Simulation summary

| Crystal | Space group | Case | Functional | Remark | Result |
|---|---|---|---|---|---|
| amorphous mixed oxide of indium, gallium and zinc in the atomic proportions 1:3:6 | - | O atom (bonded to 1 In, 1 Ga and 1 Zn; 3.24 Å from the defect) at interstitial H (charge -1; as H on metal; nearest metals Zn at 1.6 Å, Zn at 1.8 Å, Zn at 2.6 Å, Ga at 2.9 Å and Ga at 3.4 Å) | HSE06 on r2SCAN geometries | such values missed their lab check; a learned potential made the glass; usually not the lowest form at this charge; includes a lasting rearrangement of the glass | electric quadrupole coupling constant C_Q of the O-17 nucleus 4.30 MHz |
| ZnInGaO4 | R3m | V on In's site, ordered model, charge +1, 1 unpaired electron, no free-carrier scattering, 1e20 defects/cm³ | r2SCAN + T-matrix and Boltzmann transport | this method missed its lab check on dopants that give free carriers; the defect's scattering is probably a little low; leaves out scattering by the defect's spin or reorientation; the change in the bonds probably reaches beyond the atoms calculated; the real, disordered material conducts heat much less well | κ<sub>lat</sub> perpendicular to c at room temperature 22.5 W/(m·K); lattice thermal conductivity along the c axis at room temperature 15.3 W/(m·K) |